At the HSE06 + one-dimensional multiphonon theory level, a vacant O site (Vac(O)) in periclase (MgO) (N↑ − N↓ equivalent to 1 μB at q = +1 and 0 μB at q = 0) (remark: other routes probably dominate; such values missed their lab check badly, and real capture can be far faster) shows a direct multiphonon capture cross-section at 300 K (electron capture at charge +1) of 5.2e-17 cm², a direct multiphonon capture cross-section at 150 K (electron capture at charge +1) of 5e-17 cm², a direct multiphonon capture cross-section at 450 K (electron capture at charge +1) of 1.1e-16 cm², a direct multiphonon capture coefficient at 300 K (electron capture at charge +1) of 1e-09 cm³/s and an activation energy of the capture cross-section near 300 K (electron capture at charge +1) of 0.03 eV.